| Crystal | Space group | Case | Method | Remark | Result |
|---|---|---|---|---|---|
| diamond cubic Si | Fd$\bar{3}$m | gallium–manganese complex ($\mathrm{Ga_{Si}}$–$\mathrm{Mn_{i}}$), charge 0, spin 2, about Cs symmetry, nucleus: Mn with 9 Si at 2.45 to 2.80 Å and 1 Ga at 2.49 Å, part of the defect and with the most spin | HSE06 | - | net spin within the atom's Voronoi cell 3.889 electrons; net s-electron spin within the atom's projector augmented-wave sphere 0.025 electrons; p-projected spin magnetization within the atom's PAW sphere 0.026 electrons; d-projected spin magnetization within the atom's PAW sphere 3.741 electrons |
| amorphous In-Ga oxide (In:Ga = 1:2) | - | In atom (bonded to 6 O; 3.94 Å from the defect) at an O vacancy with one H 3.6 Å away (charge -1; as H on metal; the missing O was bonded to 1 In and 2 Ga; the metals nearest to the vacant site are In at 1.5 Å, Ga at 1.7 Å, In at 2.5 Å, Ga at 3.0 Å and Ga at 3.3 Å) | HSE06 on r2SCAN geometries | such values missed their lab check, which had only other elements; a learned potential made the glass; metals trap two of the electrons, and in HSE06 such forms are almost never as stable as charge +1 | indium-115 quadrupolar coupling C_Q 221 MHz |
| amorphous Ga-Zn-O with Ga:Zn = 2:1 | - | O atom (bonded to 2 Ga and 1 Zn; to 3 Ga and 1 Zn without the defect; 2.20 Å from the defect) at an O vacancy (charge 0; the missing O was bonded to 3 Ga; nearest metals Ga at 1.3 Å, Ga at 1.8 Å, Ga at 2.9 Å, Zn at 3.4 Å and Ga at 3.5 Å) | HSE06 on r2SCAN geometries | such values missed their lab check; a learned potential made the glass; includes a lasting rearrangement of the glass | ¹⁷O quadrupolar coupling constant C_Q 5.38 MHz |
| the aqueous cleavage of the Si-N bond of Si(OH)3-N(CH3)SiH3 (a cluster model of SiCN) by HF2⁻ | - | 3 further explicit waters, etchant at 1 mol/L, associative path | LC-ωPBE-D3(BJ)/SMD//B3LYP-D4 | this method missed its lab check; ωB97M-V's Si-N barriers are far below those from measured etch rates | free energy of activation ΔG$_{act}$ (25 °C, max. rise from reactants or any prior minimum) 56.5 kJ mol⁻¹; log10 of the Eyring rate constant per bond (s⁻¹) at 25 °C and 1 M etchant 2.9 |
| HfO$_{2}$/SiO$_{2}$ on (001) Si$_{0.75}$Ge$_{0.25}$ coherently strained to silicon | - | Si atom (bonded to 1 O at 1.68 Å, 1 N at 1.70 Å, 1 Si at 2.31 Å and 1 Ge at 2.33 Å; bonded to the added N; 0.7 Å into the Si0.75Ge0.25 from the Si0.75Ge0.25/SiO2 interface at the channel's upper face) at a Si dangling bond (backed by one Ge, one O and one Si) with added NH2 (charge 0; 0.3 Å into the amorphous SiO2 from the Si0.75Ge0.25/SiO2 interface at the channel's upper face) in a stack | PBEsol ΔSCF on HSE06 geometries | atoms' shifts narrowly missed their lab check; one small model of the interface; the alloy is an ordered stand-in; the frozen core made Si's shifts 12% too large in test molecules | Si 2p XPS peak shift towards higher binding energy from the mean peak position inside defect-free Si$_{0.75}$Ge$_{0.25}$ 0.98 eV; initial-state (IS) core-level shift ΔE$_{IS}$ of Si 2p, with the mean binding energy inside the defect-free Si$_{0.75}$Ge$_{0.25}$ taken as zero 0.34 eV; screening contribution to the Si 2p core-level shift, referenced to the average inside the Si$_{0.75}$Ge$_{0.25}$ without the defect 0.64 eV |
| gaseous RuF2(CO) | - | name: carbonyldifluororuthenium | G0W0@ωB97X-D3(BJ)//ωB97X-D3(BJ) | not checked against measurements | vertical ionization energy from occupied level 1 (counted from the HOMO, degenerate levels as one) 9.8 eV; vertical ionization energy from occupied level 2 (counted from the HOMO, degenerate levels as one) 10.5 eV; vertical ionization energy from occupied level 3 (counted from the HOMO, degenerate levels as one) 10.9 eV; vertical ionization energy from occupied level 4 (counted from the HOMO, degenerate levels as one) 11.1 eV; vertical ionization energy from occupied level 5 (counted from the HOMO, degenerate levels as one) 11.5 eV; vertical ionization energy from occupied level 6 (counted from the HOMO, degenerate levels as one) 12.0 eV |
| monolayer of WSe2 | - | recoil ejection of Se from the surface, kick 50° from the outward normal at a random open azimuth to the Se atom, which has 3 Se-W bonds to the surface and is outermost, 1.51 nm² cell at 0 K | r2SCAN+rVV10 on r2SCAN geometries | not checked against measurements | unrelaxed binding energy of Se (cost of removal as a neutral atom, all atoms fixed) 6.07 eV |
| monolayer NbOClI in the NbOI$_{2}$ structure, Cl on the upper side and I on the lower side | - | undisplaced configuration, lattice relaxed independently | PBEsol | not checked against measurements | E$_{tot}$ − E$_{tot}$(polar) 4.07 meV per 8-atom cell |
| wurtzite ZnO | P63mc | interstitial C, charge +1, 1 unpaired electron, no free-carrier scattering, 1e20 defects/cm³, averaged over directions | PBEsol (partly with r2SCAN force constants) + T-matrix and Boltzmann transport | the same calculation in r2SCAN missed its lab check on dopants that give free carriers; the defect's scattering is probably a little low; leaves out scattering by the defect's spin or reorientation; from a small supercell, whose images affect the defect strongly; rough, as an atom is too loosely held to be harmonic | lattice thermal conductivity reduction at room temperature 36 %; added lattice thermal resistivity Δ(1/κ$_{L}$) at room temperature 12 m K/kW |
| fluorinated m-HfO$_{2}$($\bar{1}$11) with 18.3 F/nm² | - | top Hf atom (originally bonded to 6 F; already out on the surface, 6.3 Å from its lattice site) carrying 1 HCOO (the surface has 1 F fewer), after surface restructuring, in a cell of 1.31 nm² | r2SCAN+rVV10 | includes a rearrangement of the surface; the surface has many rebuilt forms, and lower ones may exist; the surface is metastable, as it has a lower form | Bader net atomic charge (NAC) of Hf 2.85 e; net Bader charge of all ligands -0.65 e; distance the Hf atom is displaced outwards -1.48 angstrom; shortest Hf–surface bond length 2.05 angstrom; number of unbroken bonds between the Hf atom and the surface 4 |
| Al$_{2}$O$_{3}$/GaN(0001) stack | - | N atom (bonded to 1 H at 1.01 Å and 3 Ga at 1.94 to 2.02 Å; bonded to the added H; 1.5 Å into the GaN from the interface at the Ga face (0001) of GaN) at interstitial H (charge +1; 1.3 Å into the GaN from the interface at the Ga face (0001) of GaN) in a stack | r2SCAN ΔSCF on HSE06 geometries | atoms' shifts narrowly missed their lab check; one small model of the interface; the glass has partly ordered | N 1s binding energy shift with respect to the same atom without the defect 1.16 eV |
| wurtzite GaN | P6$_{3}$mc | arsenic–beryllium complex ($\mathrm{As_{N}}$–$\mathrm{Be_{Ga}}$), ground-state configuration in each charge state | r2SCAN | not checked against measurements | relaxation volume at charge -1, Fermi level at the top of the valence band 9.7 Å³; Ω$_{rel}$ for q = -1 with E$_{F}$ at the conduction-band minimum 4.0 Å³; rate of change of the formation energy with equibiaxial tensile strain in (001), charge -1, Fermi level at the top of the valence band -154 meV/%; strain sensitivity of the defect formation energy under [100] uniaxial tensile stress, signed minimum over orientations (q = -1, Fermi level at VBM) -63 meV/%; maximum strain derivative of the defect formation energy over orientations, uniaxial tension along [100], charge state -1, Fermi level at the VBM -29 meV/% |
| Ti | P6$_{3}$/mmc | sulfur interstitial ($\mathrm{S_{i}}$), minimum-energy position, CN = 6 (S–Ti), via dissociation of H$_{2}$S into dissolved S and free H$_{2}$ | PBEsol on rescaled r2SCAN geometries | not checked against measurements | solution energy without ZPE correction -1.78 eV; heat of solution with the ZPE correction calculated in r2SCAN -1.84 eV |
| Al$_{3}$Ni$_{2}$ | P$\bar{3}$m1 | nickel vacancy ($\mathrm{V_{Ni}}$) diffusion, matrix self-diffusion | RPBE on r2SCAN geometries | not checked against measurements; the whole cell distorts, so it may depend on the cell's size; activation energies built on it missed their lab check | migration barrier within the (001) plane 2.26 eV; upper bound on the barrier to 3D long-range migration, E$_{m}$ 2.45 eV |
| low-density a-InGaZnO$_{4}$ model with ρ = 4.75 g·cm⁻³ | - | O atom (neighbours Ga at 1.84 Å (which has 4 O), Ga at 1.89 Å (4 O), Ga at 1.92 Å (4 O)), quenched structure 7, no defects, broadening of 1 eV, energy axis shifted so the ZnO peak matches experiment | r2SCAN with a full core hole | such values missed their lab check; a learned potential made the glass | X-ray absorption onset E$_{onset}$ at the O K edge (0.25 Mb criterion) 532.92 eV; O K-edge absorption centroid position in the 528–548 eV window 538.58 eV; oxygen K-shell absorption peak energy E$_{p}$ (only peak) 536.1 eV |
| AlCl3(ads) → AlCl2(ads) + Cl(ads) on θ-CuAl2(001) (Al termination, I precoverage 6.8 nm⁻²) | - | surface cell area 1.46 nm² | harmonic transition-state theory on RPBE//rev-vdW-DF2 | the saddle has no imaginary mode on a rigid slab; the surface itself rearranges; the layer rearranges into a higher form than its reference, and a lower one may exist; any barrier to entering the layer is left out; may be too fast, as any rise to the separated fragments isn't counted | log10(s$_{r}$) at 300 °C, with s$_{r}$ the reactive sticking coefficient without blocking by the layer -21.3 |
| ordinary Si–Si bond with 2 extra H atoms near the interface of Si$_{4}$O$_{5}$N$_{2}$ with Si(001) | - | 1.0 Å on the silicon side of interface no. 1 | HSE06 | one site in one model; one charge is only metastable; its rebonding leaves an atom further out short of a bond; the defect moves or rebonds away from this site; this method missed its lab check | ε(+1/0) − E$_{VBM}$, Si -0.57 eV |
| ordered GeSe$_{0.25}$S$_{0.75}$ | P$\bar{1}$ | titanium substituting for germanium ($\mathrm{Ti_{Ge}}$), alloy with ordered site occupancy, 2i crystallographic site with 3 adjacent sulfur atoms, 2.44 Å away on average | HSE06 | - | d$_{NN}$(Ti–S) at q = +1 2.40 angstrom; Ti dopant offset from the lattice site at q = +1 0.61 angstrom; d$_{NN}$(Ti–S) at q = 0 2.51 angstrom; Ti dopant offset from the lattice site at q = 0 0.62 angstrom; d$_{NN}$(Ti–S) at q = -2 2.49 angstrom; Ti dopant offset from the lattice site at q = -2 0.76 angstrom |
| aqueous SiF$_{3}$-OGe(OH)$_{3}$ + H$_{3}$PO$_{4}$ reaction (Si–O cleavage, SiGe oxide cluster model) | - | plus 3 explicit H2O, etchant conc. 1 M, proceeding associatively | LC-ωPBE-D3(BJ)/SMD//B3LYP-D4 | this method missed its lab check | G(TS1) − G(separated reactants) for Si–O formation at 25 °C 15.7 kJ mol⁻¹; G$_{rel}$ of the 1st intermediate (adduct, T = 25 °C, referenced to separated reactants) -6.6 kJ mol⁻¹ |
| Ga$_{2}$O$_{3}$ in the amorphous phase | - | Ga atom (bonded to 4 O at 1.81 to 1.92 Å) (the higher in coupling of 2 such), melt-quench model no. 8, without defects | LAK on r2SCAN geometries | such values missed their lab check; a learned potential made the glass | C_Q (e²qQ/h) of ⁷¹Ga 31.2 MHz |
| AlNi | Pm$\bar{3}$m | vacancy-assisted iridium migration, initial Ir substitution on the Al sublattice with an Al vacancy, most stable pair places Ir on a Ni site, chemical-potential bounds set by the pure elements or zero vacancy formation energy, no other compounds considered | optB86b-vdW on r2SCAN geometries | the same calculation in r2SCAN missed its lab check; a lower, disordered structure isn't counted; an upper bound; diffusion in real samples may be far faster | Ni-rich activation energy for diffusion via equilibrium vacancies 2.53 eV; Al-rich activation energy for diffusion via equilibrium vacancies 3.59 eV |
| anatase TiO2 | I41/amd | Co on Ti's site, charge 0, spin 1/2, about C2v symmetry, nucleus: Ti with 6 O at 1.92 to 2.00 Å, 3.03 Å from the atom with the most spin, mean of 2 alike | DD-PBE0 on HSE06 geometries | not checked against measurements; a lower, rearranged state exists | nuclear quadrupole coupling constant C$_{Q}$ of ⁴⁷Ti -10.7 MHz |
| gaseous SbCl2(NEtMe) | - | name: dichloro(ethylmethylamido)antimony | G0W0@ωB97X-D3(BJ)//ωB97X-D3(BJ) | not checked against measurements | vertical ionization energy from occupied level 14 (counted from the HOMO, degenerate levels as one) 18.0 eV; vertical ionization energy from occupied level 15 (counted from the HOMO, degenerate levels as one) 20.1 eV; vertical ionization energy from occupied level 16 (counted from the HOMO, degenerate levels as one) 22.2 eV; vertical ionization energy from occupied level 17 (counted from the HOMO, degenerate levels as one) 24.3 eV; vertical ionization energy from occupied level 18 (counted from the HOMO, degenerate levels as one) 24.3 eV; vertical ionization energy from occupied level 19 (counted from the HOMO, degenerate levels as one) 25.1 eV |
| h-BN | P6$_{3}$/mmc | carbon–carbon complex ($\mathrm{C_{N}}$–$\mathrm{C_{N}}$), at the measured lattice, charge +1, spin 1/2, about C2v symmetry, nucleus: N with 3 B at 1.42 to 1.46 Å, 2.56 Å from the atom with the most spin | PBEsol on HSE06 geometries | - | isotropic hyperfine parameter A$_{iso}$ of ¹⁴N 2.18 MHz; dipolar hyperfine coupling T of ¹⁴N (A∥ = A$_{iso}$ + 2T) 5.85 MHz; e²Qq/h (¹⁴N) 1.27 MHz; net spin within the atom's Voronoi cell 0.113 electrons |